Simulation summary

With TASK, we obtain for monoclinic Fe3CoPtNi5 (space group Pm) an electronic DOS in a window of about ±0.4 eV centered on the Fermi energy of 0.682 states/eV per atom, a near-EF spin polarization of -60.55 % and a maximum local spin moment of 3.142 μ_B.

With optB88-vdW, we obtain for a v_V^× center in orthorhombic VCrB2 (space group Amm2) (28-atom host supercell) an electronic DOS in a window of about ±0.4 eV centered on the Fermi energy of 0.445 states/eV per atom.

Calculations on a V_Mg^× center in tetragonal BaMg4Ge3 (space group P4/mmm) (32-atom host supercell) with DFT-HSE06 yield an electronic DOS in a window of about ±0.4 eV centered on the Fermi energy of 0.195 states/eV per atom.

With DFT-PBEsol, we obtain for a Bi_Sb center in tetragonal YGa2Sb (space group P4/mmm) (on 1 of 8 sublattice sites) an electronic DOS in a window of about ±0.4 eV centered on the Fermi energy of 0.366 states/eV per atom.

With DFT-HSE06, we obtain for tetragonal YZn6Ga2 (space group P4/mmm) an electronic DOS in a window of about ±0.4 eV centered on the Fermi energy of 0.212 states/eV per atom.

Calculations on a Bi_Si center (site 2 of 2) in tetragonal MoSi7C8 (space group I-4m2) (on 1 of 14 sublattice sites) with HISS yield an electronic DOS in a window of about ±0.4 eV centered on the Fermi energy of 0.113 states/eV per atom, a near-EF spin polarization of 26.84 %, a net spin magnetic moment per cell of 4.338 μ_B and a maximum local spin moment of 1.254 μ_B.

Calculations on orthorhombic CaZn2Sb2 (space group Amm2) with DFT-PBEsol yield an electronic DOS in a window of about ±0.4 eV centered on the Fermi energy of 0.141 states/eV per atom.

With HSEsol, we obtain for a Ca_Bi center in anti-ThCr2Si2-type La2BiO2 (on 1 of 5 sublattice sites) an electronic DOS in a window of about ±0.4 eV centered on the Fermi energy of 0.034 states/eV per atom.